Relaxed structures from a DFT study of interstitial In near the interface of amorphous Al2O3 on amorphous InGaZn4O7

They can include metastable forms and reference structures, such as a clean host or a free molecule. Learned potentials proposed many of the starting structures, and made any amorphous part.

A periodic cell (Al52Ga11In12O155Zn44, charge +2, net moment 1 μB), relaxed in r2SCAN:
274
Lattice="11 0 0 0 11 0 0 0 25.5228" pbc="T T T"
Al 3.672 1.369 0.082
Zn 3.645 4.385 0.087
O 5.6 3.929 0.197
O 8.63 7.753 0.195
Zn 0.615 1.354 0.333
Al 10.744 4.597 0.388
Zn 5.142 8.649 0.434
Ga 6.681 0.497 0.543
Zn 2.275 7.044 0.482
Zn 10.571 7.902 0.46
O 7.037 9.724 0.614
In 7.634 5.803 0.706
O 3.262 8.901 0.818
O 3.035 5.599 1.43
O 6.063 7.189 1.431
Zn 8.648 2.308 1.458
O 3.982 1.911 1.722
O 10.435 1.557 1.876
O 6.902 1.369 2.143
O 7.79 3.981 2.083
O 0.928 7.61 2.068
O 10.886 4.492 2.17
In 7.787 8.438 2.164
In 5.737 3.193 2.323
Zn 4.518 6.504 2.391
Zn 1.405 5.684 2.607
O 8.743 6.583 2.559
Zn 2.408 8.922 2.687
Zn 10.738 10.894 2.848
O 9.575 9.343 3.001
O 1.699 10.702 3.021
Ga 3.083 0.964 3.072
Zn 0.352 2.79 3.204
O 4.905 4.867 3.343
Zn 10.535 7.663 3.513
O 3.839 7.892 3.619
In 8.963 4.816 3.668
O 6.994 9.562 3.697
Zn 6.375 0.574 3.843
O 2.178 2.436 3.816
O 4.452 10.955 3.773
O 5.452 2.465 4.443
O 1.963 5.472 4.468
Zn 5.264 8.983 4.452
O 10.208 3.367 4.734
In 3.436 3.854 4.686
Ga 8.696 9.998 4.66
O 10.322 0.158 4.826
Zn 5.759 5.79 4.843
O 1.003 8.395 4.789
O 9.967 6.35 5.051
Zn 2.662 7.277 5.081
Zn 1.096 10.351 5.218
O 7.576 5.028 5.286
O 7.7 0.432 5.37
Zn 4.41 0.668 5.625
O 6.389 7.417 5.584
In 0.374 4.854 5.778
Zn 9.443 1.612 5.883
Ga 8.159 6.869 5.945
O 8.95 8.665 5.922
O 2.548 0.35 6.108
O 4.674 4.691 6.091
In 6.471 3.278 6.186
O 5.009 9.795 6.221
In 10.848 8.004 6.546
O 1.878 3.618 6.649
O 3.315 7.711 6.834
Zn 1.515 1.702 6.877
Zn 6.663 10.776 6.902
O 5.486 1.462 7.095
O 8.216 2.493 7.139
Zn 5.417 8.142 7.236
Zn 3.017 9.662 7.243
O 0.911 9.572 7.35
O 0.553 6.222 7.474
O 10.748 1.529 7.556
O 8.644 6.797 7.784
Zn 4.65 5.123 7.958
O 6.195 4.006 8.245
Zn 2.344 6.856 8.217
O 6.777 9.552 8.392
Zn 4.222 1.217 8.531
Zn 9.683 2.89 8.495
Ga 1.953 3.849 8.5
Zn 0.08 10.854 8.502
O 5.55 6.747 8.563
Zn 6.949 2.287 8.738
Zn 7.241 5.598 8.834
Zn 10.147 5.741 8.894
O 3.894 10.318 8.895
O 2.616 2.191 8.961
O 3.075 5.162 9.119
In 8.364 8.45 9.164
O 0.353 4.02 9.362
O 8.735 4.449 9.361
O 9.577 10.123 9.629
O 2.199 7.797 9.854
O 5.659 1.345 9.953
O 8.559 1.994 10.049
Zn 5.683 10.194 9.979
O 1.205 10.998 10.158
O 10.206 7.162 10.302
Zn 5.478 7.287 10.399
O 7.443 7.088 10.481
In 2.852 9.633 10.591
Ga 8.55 0.308 10.717
In 2.132 1.724 10.971
Ga 0.892 7.288 10.981
Ga 8.354 3.631 11.06
Zn 3.446 5.106 11.07
O 4.706 8.848 11.245
O 7.209 10.22 11.217
O 6.537 3.844 11.343
Zn 0.32 4.304 11.29
Zn 10.89 10.135 11.263
Ga 5.361 2.413 11.387
O 3.688 3.22 11.681
O 9.558 4.872 11.815
Zn 8.806 6.868 11.807
O 3.336 0.274 11.874
O 1.601 5.753 11.907
O 4.819 6.133 11.948
O 0.891 8.753 12.091
O 9.645 0.223 12.235
O 0.61 2.564 12.154
Zn 6.313 5.222 12.721
O 8.35 2.552 12.858
Zn 4.659 7.852 12.958
Zn 7.59 9.713 12.983
O 5.536 1.53 13.111
Ga 10.056 1.847 13.095
O 8.895 8.303 13.409
Al 3.993 0.534 13.457
O 7.873 5.988 13.599
Zn 9.563 5.117 13.725
Al 1.906 6.071 13.677
Zn 10.793 8.563 13.685
Zn 4.088 3.351 13.869
O 2.916 7.499 13.864
Ga 6.965 2.368 14.066
Zn 1.414 2.664 14.123
O 6.207 8.341 14.101
O 0.242 6.593 14.242
O 3.066 1.723 14.28
O 10.434 3.617 14.34
O 5.973 4.011 14.3
O 2.513 4.53 14.32
O 4.099 9.995 14.404
O 0.007 1.208 14.504
O 7.091 10.678 14.613
Al 7.667 7.41 14.658
Al 2.753 8.876 14.941
O 1.109 9.538 14.854
Al 5.701 9.755 15.262
Al 0.244 10.905 15.578
O 7.705 1.903 15.712
O 9.579 10.259 15.941
Al 8.057 0.19 15.97
Al 10.544 3.502 16.042
Al 5.768 4.79 15.984
Al 0.037 6.717 16.001
O 9.086 7.472 16.045
O 4.202 5.7 16.102
O 6.788 6.454 16.052
O 4.404 3.287 16.18
Al 2.86 4.415 16.196
O 1.343 3.227 16.312
O 1.593 5.93 16.513
O 5.217 0.188 16.616
O 10.077 5.246 16.573
O 3.097 8.357 16.599
O 6.429 8.987 16.71
O 7.364 4.253 16.866
Al 8.287 5.786 16.942
O 0.835 0.455 17.068
Al 4.726 1.841 17.123
O 0.265 8.155 17.148
Al 9.644 8.881 17.051
O 9.683 2.665 17.27
Al 7.846 2.59 17.44
Al 3.458 6.524 17.494
Al 1.513 1.935 17.57
O 7.701 0.13 17.737
Al 6.385 7.544 17.786
Al 1.873 8.693 17.852
O 3.196 1.587 18.023
Al 6.054 10.332 18.004
O 6.117 2.42 18.116
O 2.913 4.675 18.174
In 0.664 5.076 18.254
O 5.051 6.535 18.429
O 7.818 6.628 18.436
O 2.387 7.248 18.725
O 9.407 9.492 18.683
O 0.818 2.962 18.844
O 2.253 10.069 18.858
O 5.911 8.857 19.052
O 8.494 2.027 19.237
O 9.627 4.663 19.206
Al 8.85 0.222 19.255
Al 3.373 0.373 19.296
Al 10.032 2.921 19.255
O 5.133 0.218 19.401
Al 6.05 3.064 19.739
Al 2.928 4.271 19.941
O 6.7 4.712 19.993
Al 8.392 5.655 20.019
Al 5.421 5.946 20.075
Al 9.99 8.655 20.103
O 10.631 0.341 20.171
O 4.262 3.107 20.166
O 1.195 5.43 20.187
O 0.73 8.534 20.202
O 9.329 7.127 20.406
Al 1.161 10.284 20.396
Al 2.041 7.194 20.454
Al 5.09 8.648 20.608
O 7.777 10.749 20.598
O 3.815 5.631 20.703
O 2.442 0.518 20.789
Al 6.164 0.338 20.962
O 10.556 2.929 21.037
O 3.361 8.392 21.032
O 6.18 2.082 21.203
O 5.976 7.198 21.186
Al 0.583 4.289 21.435
O 9.581 9.246 21.706
O 5.351 9.961 21.707
Al 10.832 1.325 21.788
O 2.321 3.847 21.755
Al 4.565 2.621 21.896
O 8.566 5.552 21.972
O 1.958 6.696 22.176
Al 9.104 7.302 22.184
O 0.841 10.366 22.338
Al 8.421 10.473 22.297
Al 3.423 5.362 22.541
Al 2.427 0.418 22.598
O 9.284 1.093 22.577
O 4.106 1.136 22.706
O 4.838 4.1 22.842
Al 3.098 8.085 22.837
O 1.204 1.767 22.95
O 6.875 0.325 23.02
O 10.914 4.769 22.997
O 7.722 7.966 23.02
Al 6.083 7.234 23.109
O 4.329 6.837 23.183
O 10.549 7.516 23.229
Al 9.04 4.592 23.349
O 7.636 3.396 23.404
Al 10.639 9.356 23.401
Al 5.129 10.554 23.434
O 3.253 9.893 23.477
Al 7.953 1.672 23.582
Al 0.916 6.368 23.678
Al 1.708 3.292 23.857
O 2.357 5.037 24.009
O 8.999 9.96 23.961
Al 6.147 4.24 24.053
O 5.803 8.867 24.118
O 6.67 5.894 24.196
O 2.047 7.863 24.277
Al 7.76 8.883 24.611
O 3.158 2.746 24.715
O 5.081 0.41 25.105
O 9.153 4.738 25.131
O 0.362 9.534 25.074
Al 2.171 9.602 25.053
O 0.515 3.179 25.205
O 8.034 1.49 25.303
O 0.425 6.144 25.419
O 2.215 0.364 25.497

A periodic cell (Al52Ga11In12O155Zn44, charge +1), relaxed in r2SCAN:
274
Lattice="11 0 0 0 11 0 0 0 25.5228" pbc="T T T"
O 2.2 0.336 0.058
Al 3.638 1.369 0.09
Zn 3.563 4.4 0.062
Zn 0.596 1.397 0.173
O 5.549 3.95 0.216
O 8.568 7.754 0.2
Al 10.724 4.582 0.341
Zn 2.221 6.999 0.424
Zn 10.521 7.899 0.431
Zn 5.096 8.659 0.429
Ga 6.663 0.516 0.532
O 7 9.739 0.616
In 7.577 5.809 0.739
O 3.219 8.866 0.828
O 3.001 5.609 1.437
Zn 8.644 2.325 1.45
O 6.028 7.203 1.457
O 3.971 1.902 1.739
O 10.456 1.579 1.826
O 6.89 1.382 2.141
O 7.77 3.988 2.118
O 10.884 4.479 2.133
O 0.884 7.6 2.073
In 7.762 8.462 2.151
In 5.707 3.202 2.311
Zn 4.472 6.517 2.394
Zn 1.369 5.696 2.601
O 8.721 6.613 2.603
Zn 2.366 8.904 2.669
Zn 10.733 10.92 2.802
O 9.557 9.377 2.972
Ga 3.062 0.958 3.073
O 1.683 10.688 3.071
Zn 0.355 2.794 3.17
O 4.881 4.884 3.352
Zn 10.495 7.683 3.516
O 3.808 7.902 3.637
In 8.958 4.828 3.678
O 6.968 9.577 3.691
Zn 6.347 0.601 3.845
O 2.173 2.441 3.823
O 4.433 10.972 3.802
O 5.463 2.494 4.43
O 1.954 5.473 4.462
Zn 5.252 8.98 4.454
Ga 8.68 10.02 4.63
O 10.223 3.385 4.718
In 3.43 3.857 4.69
O 10.302 0.179 4.801
O 0.958 8.379 4.808
Zn 5.745 5.781 4.858
O 9.967 6.323 5.071
Zn 2.63 7.291 5.095
Zn 1.06 10.344 5.216
O 7.57 5.034 5.301
O 7.685 0.441 5.368
O 6.373 7.409 5.594
Zn 4.371 0.622 5.657
In 0.383 4.851 5.78
O 8.945 8.654 5.846
Zn 9.453 1.604 5.9
Ga 8.144 6.876 5.956
O 2.511 0.318 6.134
O 4.659 4.679 6.111
In 6.469 3.265 6.19
O 5.008 9.778 6.227
In 10.802 7.972 6.572
O 1.863 3.628 6.657
O 3.288 7.707 6.852
Zn 6.657 10.777 6.901
Zn 1.562 1.695 6.976
O 5.465 1.46 7.071
O 8.229 2.5 7.136
Zn 5.407 8.151 7.257
O 0.862 9.55 7.349
Zn 2.964 9.643 7.29
O 0.563 6.203 7.476
O 10.75 1.536 7.56
O 8.718 6.867 7.782
Zn 4.675 5.118 7.992
O 6.236 4.021 8.23
Zn 2.351 6.837 8.256
O 6.779 9.557 8.387
Zn 9.718 2.902 8.518
Ga 1.982 3.871 8.517
Zn 0.082 10.855 8.509
Zn 4.257 1.193 8.558
O 5.592 6.747 8.556
Zn 6.99 2.323 8.768
O 2.609 2.163 8.868
Zn 7.288 5.608 8.861
O 3.884 10.3 8.906
Zn 10.202 5.761 8.979
O 3.111 5.159 9.15
In 8.356 8.48 9.216
O 0.391 4.04 9.387
O 8.778 4.461 9.365
O 9.585 10.136 9.613
O 5.706 1.341 9.943
O 2.2 7.762 9.885
O 8.586 2.008 10.041
Zn 5.682 10.179 10.002
O 1.235 10.993 10.126
Zn 5.511 7.245 10.414
O 10.271 7.162 10.381
O 7.491 7.061 10.469
In 2.854 9.593 10.635
Ga 8.565 0.323 10.715
In 2.185 1.708 10.931
Ga 8.408 3.627 11.101
Ga 0.956 7.266 11.111
Zn 3.421 5.099 11.209
O 4.737 8.821 11.229
O 7.247 10.193 11.192
O 6.584 3.842 11.322
Zn 10.922 10.176 11.278
Ga 5.399 2.42 11.39
Zn 0.392 4.33 11.359
O 3.706 3.171 11.536
O 3.409 0.266 11.832
Zn 8.85 6.87 11.849
O 9.604 4.838 11.854
O 4.886 6.114 11.948
O 1.647 5.75 12.018
O 0.659 2.542 12.06
O 0.994 8.835 12.072
O 9.657 0.244 12.208
Zn 6.369 5.196 12.743
O 8.393 2.506 12.857
Zn 4.714 7.829 12.975
Zn 7.646 9.766 12.995
O 5.595 1.533 13.105
Ga 10.14 1.87 13.096
Al 4.051 0.507 13.427
O 8.955 8.378 13.39
O 7.918 6.049 13.525
Zn 10.869 8.649 13.685
Zn 9.657 5.145 13.795
O 2.971 7.511 13.836
Zn 4.227 3.261 14.039
Al 1.928 6.07 13.97
Ga 7.067 2.312 14.114
Zn 1.505 2.632 14.097
O 0.16 6.7 14.109
O 6.281 8.403 14.063
O 2.662 4.431 14.216
O 0.203 1.075 14.317
O 3.147 1.666 14.294
O 10.545 3.499 14.278
O 6.105 3.969 14.318
O 4.166 9.985 14.374
Al 7.721 7.452 14.623
O 7.137 10.746 14.633
O 1.227 9.592 14.836
Al 2.827 8.868 14.931
Al 5.741 9.777 15.259
Al 0.331 10.937 15.565
O 7.889 1.935 15.794
O 1.679 5.995 15.914
Al 0.026 6.718 15.937
O 9.646 10.333 15.926
Al 8.105 0.201 16.018
Al 10.667 3.685 16.007
Al 5.812 4.785 15.982
O 9.821 5.295 15.964
O 4.274 5.714 16.044
O 6.816 6.444 15.972
Al 2.853 4.477 16.146
O 9.024 7.604 16.068
O 1.417 3.258 16.247
O 4.502 3.288 16.183
O 5.305 0.197 16.577
O 3.191 8.352 16.591
O 6.305 8.923 16.716
Al 8.282 5.821 16.828
O 7.349 4.28 16.929
O 0.357 8.297 16.955
Al 9.711 8.941 17.015
O 0.76 0.613 17.065
Al 4.815 1.826 17.11
O 9.831 3.088 17.392
Al 1.602 2.02 17.521
Al 7.957 2.688 17.501
Al 3.507 6.509 17.458
O 7.72 10.97 17.744
Al 6.408 7.521 17.824
Al 1.915 8.681 17.776
O 3.257 1.526 17.927
O 2.891 4.795 17.986
Al 6.058 10.273 17.992
O 6.19 2.378 18.162
O 7.825 6.524 18.429
O 5.035 6.566 18.448
In 0.098 5.864 18.507
O 2.352 7.223 18.665
O 9.449 9.415 18.684
O 2.208 10.053 18.802
O 1.112 2.945 18.947
O 8.723 1.905 19.071
O 6.033 8.829 19.109
Al 8.883 0.133 19.247
Al 3.332 0.353 19.248
Al 10.248 2.848 19.211
O 5.085 0.14 19.351
Al 2.551 4.133 19.637
Al 5.815 3.089 19.719
O 9.599 4.53 19.795
O 4.043 3.137 20.03
O 6.539 4.702 20.003
Al 8.197 5.642 20.101
Al 5.234 5.91 20.091
Al 10.011 8.597 20.114
O 10.634 0.197 20.197
O 0.743 8.429 20.213
O 1.143 5.278 20.261
Al 2.178 7.056 20.441
O 9.326 7.055 20.422
Al 1.171 10.182 20.373
O 3.586 5.615 20.625
Al 5.124 8.649 20.618
O 7.74 10.817 20.593
O 2.441 0.423 20.783
Al 6.096 0.382 20.908
O 10.69 2.744 21.018
O 3.389 8.364 21.019
O 5.944 2.102 21.159
Al 10.844 4.46 21.195
O 5.902 7.133 21.195
O 9.486 9.202 21.683
O 5.352 9.983 21.705
Al 10.858 1.196 21.815
Al 4.214 2.709 21.868
O 2.543 3.603 22.035
O 8.357 5.623 22.023
O 1.909 6.708 22.176
Al 9.023 7.347 22.19
O 0.815 10.267 22.331
Al 8.364 10.481 22.282
Al 3.336 5.289 22.523
Al 2.414 0.342 22.591
O 9.275 1.064 22.585
O 4.039 1.134 22.737
O 4.852 4.144 22.807
Al 3.054 8.058 22.832
O 10.683 4.852 22.901
O 6.852 0.353 23.044
O 1.169 1.601 23.048
O 7.631 7.984 23.02
Al 6.021 7.194 23.119
O 4.27 6.795 23.195
O 10.468 7.522 23.247
O 7.591 3.389 23.426
Al 8.862 4.692 23.422
Al 10.6 9.344 23.413
Al 5.095 10.603 23.417
O 3.228 9.869 23.488
Al 7.955 1.675 23.585
Al 0.841 6.35 23.63
Al 1.736 3.253 23.695
Al 6.085 4.221 24.049
O 2.254 5.066 24.024
O 8.954 9.941 23.951
O 5.744 8.866 24.131
O 6.669 5.869 24.22
O 1.983 7.878 24.272
Al 7.692 8.891 24.603
O 3.096 2.752 24.759
O 5.057 0.423 25.118
O 0.456 3.204 25.06
O 0.315 9.547 25.092
Al 2.134 9.593 25.061
O 9.086 4.743 25.193
O 8.038 1.494 25.313
O 0.353 6.154 25.394

A periodic cell (Al52Ga11In12O155Zn44, charge +3), relaxed in HSE06:
274
Lattice="11 0 0 0 11 0 0 0 25.5228" pbc="T T T"
Al 3.656 1.403 0.045
Zn 3.618 4.423 0.051
Zn 0.603 1.415 0.2
O 5.575 3.95 0.19
O 8.599 7.781 0.195
Al 10.729 4.634 0.341
Zn 2.251 7.047 0.411
Zn 10.55 7.935 0.409
Zn 5.13 8.675 0.407
Ga 6.675 0.524 0.516
O 7.016 9.751 0.599
In 7.622 5.847 0.686
O 3.241 8.906 0.785
Zn 8.652 2.33 1.417
O 3.029 5.643 1.406
O 6.06 7.22 1.428
O 3.981 1.921 1.698
O 10.463 1.591 1.819
O 6.906 1.387 2.119
O 7.807 4.013 2.064
O 10.896 4.513 2.126
O 0.92 7.622 2.075
In 7.776 8.468 2.128
In 5.765 3.216 2.267
Zn 4.504 6.536 2.361
Zn 1.405 5.711 2.567
O 8.724 6.619 2.582
Zn 2.408 8.927 2.621
Zn 10.715 10.918 2.757
Ga 3.093 0.987 3.039
O 9.566 9.37 2.951
O 1.702 10.716 3.019
Zn 0.362 2.816 3.155
O 4.909 4.889 3.293
Zn 10.508 7.685 3.485
In 8.97 4.835 3.641
O 3.834 7.922 3.607
O 6.99 9.587 3.658
O 4.43 0.018 3.828
Zn 6.349 0.637 3.846
O 2.198 2.451 3.809
O 5.547 2.537 4.366
O 1.983 5.464 4.442
Zn 5.308 8.956 4.431
In 3.479 3.869 4.591
Ga 8.684 10.003 4.604
O 10.224 3.401 4.691
O 10.309 0.163 4.766
Zn 5.794 5.732 4.812
O 0.977 8.402 4.814
O 9.99 6.331 5.041
Zn 2.649 7.301 5.046
Zn 1.098 10.364 5.05
O 7.608 5.014 5.285
O 7.702 0.415 5.362
O 6.382 7.372 5.557
Zn 4.307 0.496 5.708
In 0.402 4.845 5.725
O 8.949 8.639 5.829
Zn 9.424 1.551 5.887
Ga 8.157 6.865 5.906
O 4.667 4.645 6.053
O 2.437 0.226 6.172
In 6.463 3.231 6.158
O 5.077 9.732 6.21
In 10.809 7.97 6.522
O 1.782 3.585 6.676
O 3.276 7.69 6.828
Zn 1.509 1.663 6.946
Zn 6.665 10.746 6.893
O 5.423 1.438 7.045
O 8.192 2.443 7.141
Zn 5.334 8.083 7.193
O 0.533 6.172 7.436
Zn 2.828 9.581 7.357
O 10.71 1.442 7.565
O 0.822 9.383 7.557
O 8.676 6.84 7.754
Zn 4.67 5.106 7.919
O 6.218 3.992 8.205
Zn 2.3 6.817 8.208
Zn 4.214 1.171 8.544
Zn 9.694 2.818 8.49
Ga 1.938 3.818 8.513
O 5.599 6.731 8.536
O 6.83 9.63 8.463
Zn 0.048 10.799 8.552
Zn 6.93 2.253 8.708
Zn 7.278 5.593 8.731
O 2.554 2.118 8.895
Zn 10.205 5.731 8.904
O 3.846 10.283 8.887
O 3.092 5.126 9.053
In 8.32 8.409 9.178
O 8.77 4.439 9.266
O 0.373 3.973 9.438
O 9.543 10.043 9.686
O 2.226 7.756 9.847
O 5.675 1.339 9.925
Zn 5.686 10.187 10.024
O 8.593 1.97 10.095
O 1.168 10.978 10.213
O 10.271 7.008 10.396
Zn 5.55 7.223 10.403
O 7.521 7.037 10.507
In 2.848 9.584 10.603
Ga 8.528 0.261 10.716
Ga 8.364 3.67 10.917
In 2.137 1.687 10.954
Zn 3.517 5.054 11.022
Ga 0.96 7.223 11.009
O 4.734 8.802 11.179
Zn 10.876 9.987 11.26
O 7.16 10.312 11.341
Ga 5.361 2.38 11.388
O 6.611 3.751 11.42
Zn 0.315 4.309 11.369
O 3.671 3.148 11.465
O 3.39 0.246 11.798
O 9.519 4.702 11.912
O 1.724 5.684 11.851
O 4.874 6.094 11.944
Zn 8.866 6.785 11.928
O 0.951 8.693 12.09
O 9.643 0.111 12.238
O 0.598 2.517 12.239
Zn 6.305 5.15 12.795
Zn 4.792 7.898 12.931
O 5.522 1.539 13.113
Ga 10.123 1.624 13.086
Zn 7.698 9.726 13.065
O 8.506 2.539 13.224
Al 3.977 0.527 13.4
O 8.984 8.271 13.415
Al 2.127 6.107 13.585
O 7.884 5.958 13.651
Zn 9.05 4.407 13.808
O 3.06 7.567 13.79
Zn 10.914 8.468 13.797
Zn 1.532 2.889 14.015
O 3.032 1.735 14.14
Zn 4.229 3.251 14.145
O 0.482 6.579 14.117
O 6.309 8.468 14.074
Ga 6.973 2.133 14.213
O 2.657 4.555 14.271
O 6.093 3.926 14.379
O 4.129 10.046 14.386
O 7.067 10.886 14.63
O 10.892 1.326 14.711
Al 7.687 7.449 14.694
O 1.23 9.764 14.665
O 10.656 3.991 14.825
Al 2.774 8.912 14.893
Al 5.694 9.852 15.256
Al 0.134 5.592 15.492
Al 0.275 10.742 15.813
O 7.794 1.961 15.904
O 9.511 10.396 15.937
Al 10.846 2.557 16.026
Al 5.839 4.851 16.021
O 6.708 6.507 16.042
Al 7.994 0.234 16.105
O 4.227 5.689 16.12
O 4.473 3.272 16.211
O 8.732 7.788 16.153
O 1.613 3.099 16.273
Al 2.928 4.393 16.285
O 1.586 5.716 16.474
O 3.079 8.352 16.541
O 5.273 0.298 16.613
O 6.166 9.018 16.72
O 10.016 5.798 16.815
O 7.42 4.405 16.906
O 0.558 0.968 17.044
Al 8.256 6.03 16.988
Al 9.642 8.985 17.034
O 0.387 9.095 16.981
Al 4.838 1.892 17.223
O 9.823 3.037 17.332
Al 7.973 2.816 17.508
Al 3.418 6.522 17.491
Al 1.691 2.087 17.717
Al 6.299 7.613 17.81
Al 1.898 8.801 17.789
O 7.654 10.994 17.815
Al 6 10.336 18.019
O 3.297 1.591 18.092
O 6.198 2.535 18.188
O 3.01 4.712 18.176
In 0.438 5.221 18.239
O 4.95 6.648 18.468
O 7.683 6.684 18.53
O 2.219 7.273 18.623
O 9.398 9.477 18.721
O 2.268 10.164 18.823
O 0.966 3.126 18.941
O 8.639 1.971 19.106
O 5.9 8.908 19.099
Al 8.85 0.186 19.253
Al 10.108 2.953 19.266
O 5.16 0.277 19.409
Al 3.413 0.387 19.369
O 9.576 4.661 19.381
Al 5.934 3.149 19.788
Al 2.805 4.293 19.9
O 6.6 4.766 20.041
O 1.167 5.465 20.141
Al 8.31 5.705 20.062
Al 5.335 6.005 20.079
Al 9.995 8.67 20.127
O 10.656 0.34 20.196
O 4.154 3.125 20.222
O 0.733 8.57 20.215
O 9.345 7.135 20.43
Al 2.021 7.208 20.405
Al 1.163 10.301 20.394
Al 5.075 8.689 20.627
O 7.788 10.812 20.63
O 3.724 5.656 20.693
O 2.449 0.507 20.826
Al 6.177 0.388 20.971
O 10.576 2.914 21.046
O 3.339 8.416 20.99
O 6.128 2.134 21.219
O 5.92 7.23 21.209
Al 0.498 4.357 21.4
O 9.557 9.267 21.722
O 5.317 10.026 21.7
Al 10.834 1.32 21.799
O 2.215 3.907 21.83
Al 4.517 2.647 21.932
O 8.454 5.626 22.001
O 1.908 6.743 22.147
Al 9.066 7.351 22.192
Al 8.417 10.514 22.31
O 0.827 10.374 22.365
Al 3.359 5.408 22.525
Al 2.405 0.424 22.625
O 9.283 1.124 22.599
O 4.071 1.171 22.754
Al 3.051 8.117 22.799
O 4.782 4.136 22.859
O 6.86 0.368 23.016
O 1.191 1.759 22.971
O 10.828 4.862 22.952
O 7.68 8.007 23.024
Al 6.042 7.267 23.105
O 4.279 6.877 23.177
Al 8.986 4.659 23.341
O 10.496 7.558 23.258
O 7.604 3.44 23.408
Al 10.618 9.388 23.404
Al 5.106 10.591 23.426
O 3.239 9.91 23.467
Al 7.937 1.718 23.565
Al 0.866 6.409 23.643
Al 1.703 3.345 23.77
Al 6.112 4.28 24.045
O 2.319 5.104 24.017
O 8.979 9.989 23.972
O 5.774 8.906 24.106
O 6.615 5.935 24.219
O 1.995 7.912 24.24
Al 7.73 8.914 24.598
O 3.104 2.788 24.717
Al 2.15 9.626 25.027
O 5.07 0.44 25.102
O 0.476 3.237 25.115
O 9.123 4.788 25.125
O 0.34 9.577 25.087
O 8.019 1.524 25.283
O 0.398 6.188 25.402
O 2.209 0.385 25.485
